Relaxed structures from a DFT study of an O vacancy near the interface of Al2O3 on As-terminated In0.5Ga0.5As(001)

They can include metastable forms and reference structures, such as a clean host or a free molecule. Learned potentials proposed many of the starting structures, and made any amorphous part.

A periodic cell (Al58As56Ga24H4In24O80), relaxed in r2SCAN:
246
Lattice="11.849 0 0 0 11.7451 0 -0.5169 -0.4714 31.2563" pbc="T T T"
As 0.876 0.655 0.201
As 8.021 2.042 0.225
As 4.175 4.737 0.246
As 8.129 7.762 0.215
As 10.665 4.835 0.412
H 5.286 5.754 0.45
As 0.689 6.502 0.516
As 3.429 9.3 0.644
As 9.626 9.708 0.607
In 11.817 2.721 1.53
In 5.781 8.723 1.538
Ga 2.622 11.437 1.589
Ga 8.555 -0.005 1.747
In 5.751 2.909 1.676
Ga 9.01 5.944 1.84
Ga 2.636 5.719 1.926
In 11.703 8.616 1.878
As 4.102 1.287 2.982
As 10.104 1.383 3.112
As 7.403 4.409 3.093
As 4.198 7.196 3.195
As 7.26 10.168 3.186
As 1.42 4.094 3.278
As 1.398 10.125 3.318
As 10.134 7.292 3.496
Ga 8.705 2.83 4.567
In 5.66 11.662 4.617
Ga 2.858 2.715 4.656
In 11.723 5.638 4.747
In 5.731 5.707 4.68
Ga 2.819 8.639 4.684
In 11.597 11.621 4.674
Ga 8.653 8.752 4.754
As 1.437 1.296 6.119
As 7.327 1.362 6.058
As 4.177 4.196 6.143
As 10.033 4.233 6.146
As 7.294 7.227 6.149
As 4.14 10.158 6.138
As 1.456 7.176 6.151
As 10.04 10.179 6.191
Ga 8.675 -0.083 7.583
In 5.775 2.774 7.629
In 11.688 2.781 7.583
Ga 2.805 5.697 7.579
Ga 8.683 5.757 7.586
In 5.73 8.704 7.634
In 11.673 8.657 7.597
Ga 2.774 11.594 7.616
As 10.067 1.337 9.046
As 4.138 7.175 9.045
As 4.151 1.317 9.087
As 1.423 4.271 9.05
As 7.335 4.298 9.077
As 10.048 7.21 9.066
As 1.413 10.132 9.076
As 7.344 10.191 9.07
In 11.66 -0.128 10.526
Ga 2.789 2.818 10.52
Ga 8.731 2.829 10.494
In 11.636 5.71 10.514
Ga 2.775 8.623 10.508
Ga 8.703 8.719 10.537
In 5.767 -0.116 10.58
In 5.711 5.744 10.56
As 4.186 10.06 11.944
As 1.389 1.391 11.967
As 7.374 1.423 11.995
As 10.087 4.218 12.012
As 4.132 4.26 12.049
As 1.367 7.183 11.969
As 7.318 7.237 11.985
As 10.086 10.175 12.026
Ga 2.804 -0.152 13.26
Ga 8.68 5.72 13.372
Ga 8.766 -0.001 13.453
In 5.812 2.861 13.543
Ga 2.675 5.706 13.457
In -0.179 8.659 13.486
In -0.164 2.806 13.572
In 5.762 8.673 13.551
As 4.141 1.252 14.742
As 1.444 10.257 14.782
As 4.001 7.188 14.89
As 9.977 7.154 14.854
As 7.424 10.286 14.861
As 7.345 4.449 15.019
As 10.116 1.371 15.115
As 1.383 4.282 15.097
In 5.649 -0.167 16.325
Ga 2.821 2.599 16.342
Ga 8.791 8.799 16.294
Ga 2.847 8.891 16.287
In -0.099 -0.217 16.538
Ga 8.707 2.968 16.461
In 5.518 5.782 16.484
In 11.531 5.803 16.47
As 0.754 7.999 17.496
As 6.61 7.977 17.506
As 4.608 3.605 17.616
H 8.408 0.362 17.747
As 2.143 0.589 17.669
As 7.298 1.405 17.741
As 10.646 9.502 17.895
As 4.729 9.639 17.864
As 10.021 4.514 18.241
H 1.07 7.715 18.951
Al 3.118 3.848 19.428
O 9.579 -0.269 19.796
O 1.484 4.503 19.849
O 6.907 5.845 19.795
Al 1.436 0.893 19.915
O -0.055 1.933 19.872
Al -0.153 3.732 19.876
Al 6.937 7.781 19.904
Al 8.658 5.663 19.996
Al 7.346 1.732 20.18
O 6.93 9.551 20.162
O 4.413 0.324 20.381
Al 10.316 1.119 20.422
O 3.866 5.193 20.448
O 8.77 7.45 20.432
O 9.01 2.338 20.506
Al 8.275 10.626 20.496
Al 5.539 10.763 20.453
Al 4.291 1.976 20.721
O 5.984 2.74 20.74
Al 5.506 5.67 20.841
O 7.042 0.116 20.877
Al 2.217 5.787 21.044
O 0.955 -0.223 21.146
O 5.497 7.434 21.106
O 2.634 7.508 21.356
O 11.054 3.832 21.555
O 8.669 4.886 21.61
O 0.472 6.207 21.656
Al 9.771 8.217 21.745
O -0.344 8.752 21.811
O 4.766 9.935 21.92
O 9.095 9.889 21.915
Al 4.15 8.23 21.968
Al 9.282 3.265 22.064
O 10.448 0.918 22.237
Al 0.586 10.291 22.273
O 6.182 5.042 22.412
Al 1.073 7.749 22.36
Al 6.093 3.239 22.475
O 4.292 2.599 22.555
O 2.298 4.971 22.638
O 7.716 2.422 22.686
Al 0.373 4.719 22.669
Al 7.856 5.801 22.918
O 1.074 2.91 22.983
Al 2.765 3.373 23.022
O 9.158 7.105 23.02
O 1.919 9.402 22.954
Al 9.746 11.148 22.968
Al -0.386 2.005 23.279
Al 5.005 10.72 23.479
O 10.09 3.025 23.746
O 4.085 7.769 23.726
O 11.297 10.694 23.666
O 5.695 0.602 23.873
O 8.404 -0.104 23.98
Al 7.359 1.366 24.06
O 1.214 7.403 24.108
O 6.035 3.07 24.343
O -0.312 5.128 24.332
O 7.013 6.861 24.346
O 6.24 9.778 24.322
O 3.046 0.904 24.433
O 8.265 4.756 24.357
Al 4.537 1.912 24.544
Al 2.554 8.661 24.518
O 0.308 1.264 24.71
Al 8.76 7.479 24.73
O 3.827 10.137 24.725
O 3.181 3.317 24.784
Al 5.316 7.139 24.823
O 9.082 9.146 24.855
Al 7.816 10.247 24.948
Al 9.961 4.411 24.956
Al 6.618 4.619 25.091
Al -0.094 -0.343 25.215
O 5.022 5.439 25.313
Al 0.771 6.193 25.289
Al 1.764 2.07 25.435
Al 3.03 -0.324 25.783
O 7.856 1.606 25.802
O 1.349 10.627 25.81
O 9.645 6.591 25.941
Al 3.548 4.615 25.952
O 2.363 5.834 25.988
Al 5.386 9.829 25.976
O 5.298 8.085 26.331
O 2.348 8.438 26.301
O 10.432 0.139 26.35
O 4.892 1.922 26.354
O 1.013 3.321 26.392
O 9.836 3.457 26.455
Al 9.499 1.684 26.572
O 7.106 10.268 26.558
O 6.781 4.069 26.747
O 2.436 1.047 26.769
Al 6.528 2.303 26.776
O 0.285 6.793 26.89
O 4.448 10.991 26.916
Al 10.504 7.528 27.236
O 11.131 9.236 27.188
Al 1.13 9.502 27.284
Al 2.12 6.965 27.474
O 3.525 3.822 27.565
Al 3.522 2.004 27.769
Al 10.684 10.849 27.854
Al 1.092 3.567 28.091
Al 5.179 7.592 28.065
O 3.816 6.486 28.243
O 8.523 8.357 28.162
Al 7.769 9.937 28.174
Al 9.688 3.678 28.298
Al 6.745 4.828 28.346
O 0.512 11.098 28.306
O 9.396 1.889 28.351
O 6.927 1.953 28.417
O 6.582 6.571 28.421
O 1.76 8.425 28.632
O 9.101 11.07 28.584
O 11.334 4.067 28.727
O 1.652 5.27 28.729
Al 4.796 11.121 28.691
O 8.456 4.886 28.751
O 10.354 6.718 28.843
O 4.699 9.104 28.85
O 1.92 2.174 28.895
O 4.54 1.25 29.025
O 6.621 11.052 29.007
Al 3.583 4.886 29.05
Al 8.463 6.812 29.076
Al 8.032 0.726 29.17
O 3.001 10.999 29.225
Al 1.573 0.412 29.347
O 5.473 4.046 29.265
Al -0.095 5.697 29.382
Al 3.029 9.241 29.595
Al 5.764 2.315 29.743
H 9.538 9.463 30.436

A periodic cell (Al58As56Ga24H4In24O80), relaxed in r2SCAN:
246
Lattice="11.849 0 0 0 11.7451 0 -0.5169 -0.4714 31.2563" pbc="T T T"
As 0.916 0.713 0.227
As 7.949 2.05 0.235
As 4.14 4.7 0.217
As 8.117 7.73 0.253
As 10.661 4.843 0.41
H 5.252 5.723 0.398
As 0.685 6.508 0.509
As 3.465 9.338 0.636
As 9.605 9.689 0.631
In 11.811 2.75 1.558
In 5.795 8.714 1.551
Ga 2.65 11.458 1.6
Ga 8.53 -0.005 1.744
In 5.732 2.928 1.689
Ga 2.633 5.714 1.914
Ga 9.01 5.938 1.862
In 11.695 8.614 1.891
As 4.111 1.295 3.006
As 10.093 1.381 3.103
As 7.399 4.411 3.107
As 4.197 7.189 3.184
As 7.26 10.167 3.203
As 1.426 4.107 3.295
As 1.405 10.13 3.307
As 10.142 7.283 3.515
Ga 8.703 2.828 4.572
In 5.667 11.663 4.636
Ga 2.861 2.719 4.671
In 5.731 5.717 4.689
Ga 2.822 8.639 4.675
In 11.6 11.624 4.666
In 11.731 5.641 4.773
Ga 8.661 8.752 4.765
As 1.436 1.294 6.122
As 7.335 1.362 6.071
As 4.141 10.152 6.139
As 4.184 4.2 6.153
As 10.035 4.226 6.152
As 1.469 7.183 6.16
As 7.298 7.229 6.157
As 10.051 10.183 6.194
Ga 8.685 -0.084 7.592
In 5.782 2.776 7.638
In 11.692 2.778 7.592
Ga 2.814 5.701 7.59
Ga 8.688 5.754 7.591
In 5.733 8.705 7.643
In 11.682 8.661 7.605
Ga 2.776 11.589 7.617
As 4.158 1.31 9.085
As 10.076 1.332 9.057
As 1.429 4.27 9.053
As 7.344 4.297 9.086
As 4.148 7.175 9.057
As 10.057 7.207 9.067
As 1.423 10.13 9.086
As 7.351 10.189 9.075
In 11.669 -0.132 10.538
Ga 2.798 2.811 10.517
Ga 8.74 2.826 10.503
In 11.644 5.709 10.52
Ga 2.784 8.622 10.521
Ga 8.711 8.714 10.539
In 5.774 -0.118 10.586
In 5.721 5.743 10.571
As 1.4 1.39 11.971
As 7.386 1.418 12.001
As 4.143 4.245 12.045
As 10.1 4.214 12.02
As 1.377 7.176 11.977
As 7.332 7.233 11.991
As 4.197 10.061 11.955
As 10.093 10.165 12.03
Ga 2.814 -0.149 13.27
Ga 8.694 5.716 13.381
Ga 8.778 -0.01 13.458
In 5.821 2.853 13.548
Ga 2.688 5.687 13.453
In -0.173 8.651 13.493
In -0.15 2.799 13.581
In 5.779 8.67 13.558
As 4.156 1.25 14.756
As 1.449 10.253 14.779
As 9.99 7.142 14.868
As 4.02 7.163 14.873
As 7.436 10.286 14.871
As 7.361 4.436 15.025
As 10.134 1.355 15.121
As 1.399 4.271 15.106
Ga 2.874 8.879 16.25
In 5.649 -0.183 16.347
Ga 8.805 8.796 16.301
Ga 2.838 2.592 16.359
Ga 8.715 2.941 16.464
In 5.546 5.785 16.485
In 11.546 5.787 16.484
In -0.081 -0.23 16.556
As 0.786 7.983 17.479
As 6.612 7.991 17.498
As 4.628 3.611 17.635
H 8.426 0.343 17.741
As 2.16 0.584 17.685
As 7.319 1.384 17.758
As 4.695 9.618 17.844
As 10.675 9.479 17.905
As 10.038 4.484 18.258
H 1.118 7.705 18.932
Al 3.125 3.869 19.422
O 9.592 -0.282 19.74
O 1.482 4.528 19.785
O 6.903 5.88 19.808
O -0.007 1.878 19.935
Al -0.113 3.67 19.864
Al 6.926 7.829 19.897
Al 1.517 0.88 19.957
Al 8.658 5.691 19.965
Al 7.418 1.74 20.197
O 6.92 9.599 20.19
O 4.478 0.352 20.353
O 8.783 7.47 20.383
Al 10.375 1.017 20.497
O 9.111 2.303 20.518
O 3.852 5.184 20.519
Al 8.308 10.649 20.514
Al 5.597 10.82 20.618
Al 4.361 2.007 20.677
O 6.047 2.77 20.706
O 7.107 0.152 20.94
Al 5.499 5.726 20.856
Al 2.17 5.788 21.012
O 5.475 7.492 21.084
O 1.094 -0.234 21.206
O 2.642 7.483 21.391
O 11.179 3.779 21.6
O 8.765 4.938 21.598
O 0.403 6.331 21.552
Al 9.833 8.22 21.655
O -0.314 8.829 21.832
O 9.123 9.85 21.873
Al 9.32 3.29 22.012
Al 4.15 8.284 21.997
O 4.72 10.008 22.009
O 10.504 0.728 22.279
Al 6.127 3.29 22.441
O 6.24 5.097 22.392
Al 1.088 7.799 22.357
Al 0.63 10.336 22.353
O 4.329 2.65 22.489
O 2.014 4.777 22.527
O 7.767 2.536 22.636
Al 0.196 4.956 22.613
Al 2.736 3.271 22.945
Al 7.915 5.865 22.911
O 9.274 7.136 22.98
O 1.925 9.357 23.018
Al 9.726 10.835 23.206
Al 11.412 1.856 23.321
O 1.249 2.438 23.353
Al 4.774 10.951 23.568
O 5.876 0.723 23.739
O 10.077 2.978 23.678
O 4.099 7.686 23.708
O 11.397 10.679 23.8
O 8.458 -0.003 23.998
Al 7.461 1.455 23.999
O 3.521 0.489 24.138
O 1.23 7.257 24.065
O 7.082 7.036 24.217
O 6.076 3.126 24.299
O 11.445 5.134 24.303
O 8.296 4.826 24.381
O 6.121 9.985 24.362
Al 4.635 1.895 24.461
Al 2.573 8.533 24.546
O 9.046 9.41 24.525
Al 8.799 7.687 24.616
O 3.235 3.281 24.7
Al 5.392 7.162 24.777
O 3.754 9.935 24.844
Al 9.945 4.279 24.897
O -0.052 1.35 24.994
Al 7.704 10.42 24.95
Al 6.665 4.59 25.101
Al 1.484 2.332 25.264
O 5.112 5.46 25.28
Al 0.804 6.064 25.308
Al -0.152 -0.339 25.379
Al 3.008 -0.339 25.68
O 7.887 1.638 25.795
Al 3.617 4.605 25.865
O 2.453 5.854 25.945
O 9.567 6.921 25.943
O 1.339 10.7 25.925
Al 5.311 9.818 25.983
O 2.445 1.254 26.311
O 4.937 1.924 26.279
O 0.944 3.626 26.277
O 5.323 8.061 26.312
O 2.223 8.393 26.307
O 9.848 3.428 26.442
O 10.303 -0.005 26.469
Al 9.521 1.632 26.585
O 7.102 10.228 26.588
Al 6.553 2.287 26.771
O 6.804 4.053 26.75
O 0.283 6.676 26.892
O 4.404 11.069 26.881
Al 10.572 7.508 27.238
O 11.135 9.208 27.253
Al 1.127 9.511 27.331
O 3.508 3.817 27.482
Al 2.126 6.94 27.475
Al 3.492 1.996 27.559
Al 1.087 3.618 28.009
Al 5.197 7.58 28.044
Al 10.618 10.782 27.98
O 3.826 6.482 28.237
Al 7.686 9.976 28.249
Al 9.683 3.668 28.293
Al 6.749 4.808 28.348
O 8.406 8.42 28.347
O 9.376 1.89 28.357
O 6.898 1.979 28.432
O 6.581 6.544 28.424
O 0.456 11.087 28.369
O 1.847 2.094 28.639
Al 4.745 11.174 28.648
O 11.336 4.062 28.705
O 1.666 5.26 28.712
O 1.764 8.405 28.653
O 9.044 11.072 28.715
O 8.457 4.872 28.757
O 10.334 6.718 28.834
O 4.692 9.116 28.782
O 4.453 1.295 28.914
Al 3.609 4.86 28.999
O 6.542 11.125 29.011
Al 8.434 6.823 29.095
Al 7.999 0.763 29.207
O 5.425 4.057 29.225
O 2.964 10.999 29.178
Al 1.539 0.416 29.352
Al -0.108 5.691 29.377
Al 3.046 9.238 29.581
Al 5.671 2.315 29.709
H 9.522 9.412 30.459

A periodic cell (Al58As56Ga24H4In24O80, charge +1, net moment 1 μB), relaxed in r2SCAN:
246
Lattice="11.849 0 0 0 11.7451 0 -0.5169 -0.4714 31.2563" pbc="T T T"
As 0.91 0.735 0.248
As 7.939 2.062 0.228
As 4.128 4.706 0.212
As 8.15 7.725 0.267
As 10.656 4.872 0.407
H 5.221 5.751 0.383
As 0.674 6.538 0.472
As 9.602 9.713 0.625
As 3.98 9.929 0.649
In 11.803 2.794 1.565
Ga 8.54 0.029 1.741
In 5.753 2.982 1.675
In 5.978 8.648 1.689
Ga 2.622 11.675 1.744
Ga 2.594 5.708 1.873
Ga 9.038 5.96 1.892
In 11.681 8.634 1.878
As 4.155 1.404 3.081
As 10.092 1.425 3.1
As 7.408 4.456 3.106
As 4.13 7.254 3.114
As 1.418 4.145 3.309
As 1.423 10.145 3.276
As 7.326 10.229 3.274
As 10.162 7.325 3.534
Ga 8.712 2.872 4.588
In 5.742 5.801 4.649
In 11.621 11.674 4.65
In 5.684 -0.041 4.68
Ga 2.872 2.806 4.717
Ga 2.829 8.7 4.696
In 11.742 5.685 4.799
Ga 8.712 8.805 4.816
As 1.45 1.339 6.119
As 7.353 1.415 6.087
As 4.206 4.3 6.149
As 10.043 4.265 6.162
As 1.486 7.232 6.166
As 7.305 7.282 6.153
As 4.151 10.192 6.155
As 10.102 10.241 6.215
Ga 2.783 -0.107 7.632
Ga 8.71 -0.035 7.609
In 5.795 2.844 7.641
In 11.702 2.814 7.605
Ga 2.83 5.764 7.614
Ga 8.689 5.793 7.599
In 11.71 8.708 7.635
In 5.749 8.746 7.665
As 4.17 1.366 9.077
As 10.09 1.377 9.074
As 1.441 4.316 9.051
As 7.354 4.345 9.099
As 4.163 7.224 9.078
As 10.065 7.248 9.064
As 1.442 10.18 9.106
As 7.37 10.235 9.077
Ga 2.806 2.856 10.525
Ga 8.749 2.869 10.52
In 11.65 5.748 10.526
Ga 2.798 8.669 10.544
Ga 8.724 8.754 10.549
In -0.171 -0.092 10.56
In 5.785 -0.068 10.587
In 5.731 5.784 10.594
As 1.412 1.434 11.977
As 7.393 1.457 12.009
As 10.11 4.255 12.028
As 1.383 7.216 11.98
As 7.346 7.274 11.999
As 4.215 10.108 11.962
As 10.102 10.199 12.04
As 4.15 4.281 12.053
Ga 2.823 -0.109 13.278
Ga 8.702 5.753 13.395
Ga 8.783 0.024 13.469
Ga 2.692 5.724 13.461
In -0.167 8.682 13.508
In -0.143 2.837 13.592
In 5.826 2.887 13.562
In 5.792 8.709 13.569
As 4.16 1.284 14.766
As 1.46 10.287 14.781
As 4.029 7.198 14.874
As 9.998 7.174 14.883
As 7.444 10.319 14.883
As 7.366 4.47 15.033
As 10.14 1.388 15.124
As 1.406 4.308 15.114
Ga 8.812 8.829 16.317
Ga 2.878 8.908 16.256
In 5.65 -0.154 16.354
Ga 2.841 2.626 16.367
Ga 8.719 2.972 16.471
In 5.544 5.813 16.493
In 11.549 5.813 16.501
In -0.075 -0.201 16.559
As 0.796 8.011 17.483
As 6.616 8.015 17.507
As 4.628 3.64 17.646
H 8.427 0.367 17.738
As 2.164 0.613 17.689
As 7.321 1.409 17.755
As 10.687 9.51 17.915
As 4.702 9.645 17.851
As 10.037 4.495 18.26
H 1.138 7.743 18.936
Al 3.114 3.874 19.432
O 9.567 -0.289 19.742
O 1.467 4.526 19.796
O 6.888 5.881 19.815
O -0.021 1.867 19.937
Al -0.123 3.66 19.868
Al 6.91 7.826 19.908
Al 1.505 0.871 19.962
Al 8.645 5.692 19.966
Al 7.401 1.739 20.194
O 6.898 9.592 20.209
O 4.446 0.348 20.366
O 8.771 7.469 20.389
Al 10.356 1.008 20.493
O 9.096 2.298 20.518
O 3.834 5.184 20.536
Al 8.283 10.646 20.523
Al 5.568 10.813 20.615
Al 4.344 2.005 20.683
O 6.029 2.769 20.71
O 7.08 0.152 20.934
Al 5.484 5.723 20.863
Al 2.151 5.786 21.025
O 5.458 7.487 21.097
O 1.085 -0.243 21.212
O 2.62 7.48 21.412
O 11.166 3.766 21.604
O 8.753 4.932 21.598
O 0.384 6.327 21.571
Al 9.818 8.218 21.661
O -0.329 8.824 21.847
O 9.106 9.847 21.879
Al 9.304 3.284 22.009
Al 4.131 8.276 22.009
O 4.694 10.001 22.015
O 10.488 0.717 22.278
Al 6.114 3.284 22.443
O 6.228 5.091 22.401
Al 1.068 7.79 22.383
Al 0.619 10.328 22.36
O 4.319 2.636 22.503
O 1.996 4.77 22.54
O 7.751 2.53 22.637
Al 0.177 4.944 22.618
Al 2.72 3.26 22.937
Al 7.904 5.859 22.91
O 9.257 7.131 22.985
O 1.903 9.349 23.046
Al 9.717 10.838 23.201
Al 11.397 1.846 23.317
O 1.235 2.423 23.354
Al 4.755 10.941 23.57
O 5.861 0.71 23.748
O 10.06 2.965 23.676
O 4.078 7.681 23.724
O 11.385 10.679 23.806
O 8.444 -0.012 23.998
Al 7.447 1.445 23.995
O 3.504 0.477 24.145
O 1.21 7.25 24.099
O 7.067 7.023 24.23
O 6.064 3.118 24.307
O 11.428 5.122 24.31
O 8.284 4.819 24.38
O 6.099 9.97 24.365
Al 4.619 1.887 24.453
O 9.03 9.401 24.539
Al 8.782 7.68 24.619
Al 2.553 8.522 24.571
O 3.215 3.272 24.699
Al 5.378 7.158 24.782
Al 9.927 4.266 24.89
O 3.733 9.925 24.862
Al 7.686 10.41 24.946
O -0.075 1.352 25.001
Al 6.651 4.591 25.093
Al 1.469 2.331 25.259
O 5.096 5.456 25.285
Al 0.791 6.033 25.325
Al -0.164 -0.341 25.381
Al 2.987 -0.347 25.686
O 7.879 1.631 25.791
Al 3.604 4.597 25.858
O 2.447 5.851 25.961
O 9.55 6.915 25.951
Al 5.293 9.815 25.986
O 1.317 10.695 25.952
O 2.421 1.25 26.314
O 4.918 1.912 26.279
O 0.935 3.634 26.272
O 5.311 8.057 26.322
O 9.838 3.42 26.438
O 2.208 8.39 26.351
O 10.293 -0.015 26.476
Al 9.513 1.623 26.574
O 7.079 10.236 26.589
O 6.791 4.048 26.745
Al 6.539 2.283 26.751
O 0.272 6.651 26.92
O 4.382 11.058 26.896
Al 10.563 7.499 27.232
O 11.124 9.195 27.274
Al 1.109 9.506 27.358
Al 3.481 1.989 27.548
O 3.497 3.808 27.479
Al 2.119 6.92 27.489
Al 1.073 3.611 28.005
Al 5.192 7.566 28.044
Al 10.595 10.773 27.982
Al 7.659 9.982 28.249
Al 9.669 3.663 28.276
Al 6.737 4.789 28.344
O 3.816 6.476 28.258
O 9.361 1.885 28.352
O 6.878 1.972 28.418
O 6.57 6.526 28.433
O 8.361 8.424 28.365
O 0.428 11.076 28.404
O 1.828 2.09 28.641
O 11.319 4.061 28.699
O 1.659 5.25 28.713
O 1.744 8.386 28.708
O 9.023 11.069 28.719
Al 4.73 11.181 28.654
O 8.444 4.861 28.759
O 10.303 6.719 28.828
O 4.675 9.09 28.802
O 4.427 1.289 28.921
Al 3.603 4.843 28.992
O 6.519 11.126 29.021
Al 8.41 6.813 29.07
Al 7.99 0.769 29.192
O 5.41 4.047 29.228
O 2.938 10.985 29.179
Al -0.121 5.699 29.335
Al 1.52 0.419 29.353
Al 3.039 9.228 29.567
Al 5.659 2.305 29.695
H 9.502 9.421 30.448

A periodic cell (Al58As56Ga24H4In24O80, charge +2), relaxed in r2SCAN:
246
Lattice="11.849 0 0 0 11.7451 0 -0.5169 -0.4714 31.2563" pbc="T T T"
As 7.943 2.067 0.213
As 4.118 4.717 0.19
As 0.592 6.535 0.226
As 8.285 7.796 0.201
As 0.916 0.708 0.29
As 10.62 4.831 0.313
H 5.205 5.765 0.376
As 9.714 9.795 0.603
As 3.735 9.515 0.931
In 6.2 8.885 1.422
In -0.025 2.831 1.547
In 5.702 2.981 1.612
Ga 8.583 0.089 1.733
Ga 2.455 5.783 1.671
Ga 9.088 5.957 1.843
In 11.748 8.586 1.794
Ga 2.559 11.623 1.85
As 3.871 7.624 2.653
As 4.142 1.405 3.05
As 7.383 4.491 2.999
As 10.078 1.526 3.087
As 1.425 4.243 3.242
As 1.259 10.205 3.338
As 7.361 10.301 3.253
As 10.176 7.353 3.474
Ga 2.862 2.87 4.635
Ga 8.68 2.944 4.578
Ga 2.734 8.786 4.649
In 5.678 -0.002 4.664
In 11.541 0.062 4.696
In 5.898 5.835 4.664
In 11.733 5.723 4.775
Ga 8.76 8.863 4.761
As 4.183 4.422 6.043
As 1.455 1.433 6.088
As 7.331 1.472 6.061
As 10.026 4.322 6.142
As 1.472 7.279 6.134
As 7.333 7.401 6.142
As 4.123 10.228 6.105
As 10.077 10.301 6.218
Ga 2.777 -0.044 7.595
Ga 8.678 0.022 7.611
In 5.776 2.941 7.587
In 11.69 2.875 7.6
Ga 2.818 5.839 7.597
Ga 8.694 5.847 7.599
In 11.712 8.77 7.618
In 5.715 8.82 7.655
As 4.161 1.446 9.025
As 1.437 4.38 9.027
As 10.063 7.314 9.046
As 10.079 1.427 9.056
As 7.34 4.404 9.075
As 4.158 7.275 9.064
As 1.441 10.247 9.078
As 7.344 10.293 9.07
Ga 2.796 2.91 10.508
Ga 8.737 2.917 10.507
In 11.644 5.806 10.518
Ga 2.789 8.728 10.53
Ga 8.709 8.807 10.543
In 5.765 0.008 10.569
In 11.669 -0.043 10.552
In 5.721 5.833 10.593
As 4.207 10.167 11.939
As 1.406 1.484 11.96
As 7.383 1.508 11.998
As 4.142 4.323 12.042
As 10.102 4.304 12.007
As 1.379 7.271 11.965
As 7.342 7.319 11.99
As 10.095 10.243 12.028
Ga 2.812 -0.064 13.269
Ga 8.695 5.793 13.393
Ga 8.771 0.064 13.463
Ga 2.683 5.769 13.452
In -0.178 8.721 13.508
In -0.152 2.883 13.581
In 5.816 2.929 13.565
In 5.78 8.758 13.555
As 4.153 1.319 14.763
As 1.456 10.325 14.77
As 4.026 7.24 14.859
As 9.994 7.204 14.884
As 7.436 10.353 14.876
As 7.362 4.505 15.031
As 10.135 1.425 15.108
As 1.399 4.348 15.103
Ga 2.872 8.941 16.253
Ga 8.801 8.858 16.315
In 5.641 -0.124 16.355
Ga 2.834 2.664 16.366
In -0.083 -0.168 16.547
Ga 8.718 3 16.472
In 5.531 5.846 16.487
In 11.542 5.838 16.512
As 0.792 8.043 17.475
As 6.613 8.033 17.516
As 4.617 3.675 17.645
H 8.426 0.387 17.723
As 2.157 0.641 17.68
As 7.321 1.431 17.749
As 10.681 9.543 17.905
As 4.702 9.668 17.852
As 10.047 4.495 18.274
H 1.14 7.789 18.929
Al 3.112 3.867 19.451
O 9.544 11.445 19.747
O 1.463 4.511 19.834
O 6.879 5.87 19.833
Al -0.124 3.645 19.9
Al 6.898 7.807 19.922
Al 1.5 0.847 19.962
O -0.025 1.848 19.954
Al 8.638 5.676 19.977
Al 7.398 1.726 20.192
O 6.88 9.569 20.232
O 4.418 0.327 20.384
O 8.766 7.455 20.388
Al 10.347 0.992 20.492
O 9.093 2.285 20.529
Al 8.264 10.628 20.527
O 3.828 5.166 20.568
Al 5.545 10.792 20.619
Al 4.338 1.987 20.692
O 6.024 2.75 20.719
O 7.06 0.138 20.924
Al 5.477 5.703 20.886
Al 2.143 5.76 21.067
O 5.444 7.465 21.123
O 1.088 -0.273 21.212
O 2.597 7.452 21.454
O 11.175 3.731 21.648
O 8.748 4.906 21.607
O 0.371 6.285 21.637
Al 9.809 8.199 21.662
O -0.333 8.794 21.851
O 9.102 9.831 21.881
Al 9.304 3.261 22.027
Al 4.112 8.248 22.036
O 4.676 9.975 22.027
O 10.488 0.695 22.279
O 6.224 5.063 22.424
Al 1.041 7.756 22.432
Al 0.624 10.294 22.356
O 4.322 2.6 22.521
Al 6.112 3.254 22.455
O 7.75 2.506 22.65
O 2.014 4.76 22.59
Al 0.193 4.899 22.686
Al 7.898 5.824 22.922
Al 2.731 3.239 22.955
O 9.234 7.107 22.979
O 1.896 9.318 23.072
Al 9.731 10.844 23.175
Al 11.408 1.831 23.31
O 1.241 2.414 23.356
Al 4.749 10.906 23.578
O 10.06 2.933 23.701
O 5.867 0.669 23.752
O 4.058 7.653 23.759
O 11.382 10.636 23.802
O 8.444 -0.048 23.991
Al 7.454 1.412 23.997
O 3.504 0.43 24.171
O 1.14 7.265 24.18
O 6.058 3.082 24.325
O 7.061 6.982 24.272
O 8.277 4.789 24.398
O 11.434 5.085 24.383
O 6.085 9.926 24.375
Al 4.623 1.84 24.459
Al 8.791 7.647 24.615
Al 2.534 8.501 24.601
O 9.028 9.364 24.563
O 3.22 3.217 24.721
Al 5.367 7.135 24.809
Al 9.916 4.232 24.917
O 3.733 9.887 24.896
Al 7.68 10.374 24.925
O -0.041 1.29 24.972
Al 6.628 4.571 25.095
Al 1.487 2.268 25.27
O 5.064 5.432 25.303
Al 0.705 6.073 25.429
Al -0.148 11.352 25.373
Al 2.985 11.346 25.715
O 7.908 1.598 25.787
Al 3.567 4.562 25.865
O 9.645 6.896 25.905
O 2.379 5.797 25.997
Al 5.291 9.788 26.005
O 1.319 10.624 25.968
O 2.43 1.185 26.345
O 4.944 1.802 26.28
O 0.951 3.518 26.331
O 5.316 8.035 26.364
O 2.204 8.323 26.388
O 10.358 -0.012 26.515
O 9.832 3.393 26.467
Al 9.532 1.603 26.591
O 7.083 10.231 26.581
Al 6.555 2.237 26.732
O 6.771 4.009 26.746
O 4.334 10.945 26.992
O 0.233 6.596 27.148
Al 10.334 7.632 27.321
O 11.153 9.209 27.33
Al 1.139 9.45 27.403
Al 3.525 1.914 27.548
O 3.56 3.732 27.464
Al 2.184 6.872 27.526
Al 10.689 10.809 28.025
Al 1.099 3.503 28.053
Al 5.203 7.527 28.076
O 8.52 8.352 28.156
Al 7.742 9.929 28.195
Al 9.687 3.63 28.314
Al 6.738 4.753 28.338
O 3.862 6.406 28.252
O 9.392 1.844 28.381
O 6.901 1.883 28.392
O 6.603 6.509 28.449
O 0.543 11.029 28.459
O 1.896 2.014 28.705
O 11.346 4.057 28.668
O 1.743 5.151 28.69
O 9.077 11.022 28.722
Al 4.762 11.079 28.736
O 8.434 4.815 28.757
O 10.228 6.687 28.833
O 1.803 8.331 28.758
O 4.46 1.203 28.933
O 4.699 8.991 28.94
Al 3.622 4.764 28.973
Al -0.059 5.786 28.956
Al 8.408 6.765 29.047
O 6.575 11.007 29.046
Al 8.024 0.715 29.193
O 5.44 3.985 29.235
Al 1.618 0.354 29.453
O 3.039 10.885 29.459
Al 5.695 2.24 29.667
Al 3.071 9.102 29.715
H 9.607 9.515 30.427
